1. Sr3RuO6 in C2/m, monoclinic, -0.5% uniaxial strain parallel to [100]: r²SCAN distance from strontium to the furthest atom in its first coordination sphere 2.575 Å, average transverse strain 0.138 %
2. Sr2MnO3 in C2/c, monoclinic, +1% (001) biaxial strain: r²SCAN (remark: not the ground state) distance from strontium to the furthest atom in its first coordination sphere 2.786 Å, strain component in the direction normal to (001) -0.812 %
3. Sr2Au3Ag4 in Fmmm, orthorhombic, +1.5% uniaxial strain parallel to [001]: r²SCAN distance from strontium to the furthest atom in its first coordination sphere 3.843 Å, average transverse strain -0.426 %
4. SrCaPb in Pnma, orthorhombic: r²SCAN distance from strontium to the furthest atom in its first coordination sphere 4.006 Å